DFT results

We ran ωB97M-V//ωB97X-D3(BJ) on gaseous GaMe2(OCH2CF3) (name: dimethyl(2,2,2-trifluoroethoxo)gallium) and found that its rms radius of the added electron's orbital at the anion equilibrium geometry is 2.2 Å.
When gaseous Se(SiMe3)2 (name: bis(trimethylsilyl)selenium) is calculated with ωB97M-V//ωB97X-D3(BJ) (remark: the ion is at best metastable), the rms radius of the added electron's orbital at the anion equilibrium geometry is 2.4 Å.
We ran ωB97M-V//ωB97X-D3(BJ) on gaseous GeH3(SiH3) (name: (silyl)germane) (remark: the ion is at best metastable) and found that its rms radius of the added electron's orbital at the anion equilibrium geometry is 2.6 Å.
We ran ωB97M-V//ωB97X-D3(BJ) on gaseous AlMe2(SMe) (name: (methanethiolato)dimethylaluminium) and found that its rms radius of the added electron's orbital at the anion equilibrium geometry is 2.5 Å.
We ran ωB97M-V//ωB97X-D3(BJ) on gaseous AlMe2(OtBu) (name: (tert-butoxo)dimethylaluminium) (remark: the ion is at best metastable) and found that its rms radius of the added electron's orbital at the anion equilibrium geometry is 2.6 Å.
When gaseous Mo(PF3)4 (name: tetrakis(trifluorophosphine)molybdenum) is calculated with ωB97M-V//ωB97X-D3(BJ), the rms radius of the added electron's orbital at the anion equilibrium geometry is 2.0 Å.
We ran ωB97M-V//ωB97X-D3(BJ) on gaseous GaMe2(SMe) (name: (methanethiolato)dimethylgallium) and found that its rms radius of the added electron's orbital at the anion equilibrium geometry is 2.3 Å.
We ran ωB97M-V//ωB97X-D3(BJ) on gaseous GaMe2(SH) (name: dimethyl(sulfanyl)gallium) and found that its rms radius of the added electron's orbital at the anion equilibrium geometry is 2.3 Å.